PBE+U predicts that Ag4FeSbO6 in C2/c has a magnetic moment of 0.00 μB per atom.
LDA predicts that PtNi3 in P2/m has a magnetic moment of 0.49 μB per atom. In experiments on Ni0.75Pt0.25 (alloy), the saturation moment per atom is 0.44 μB.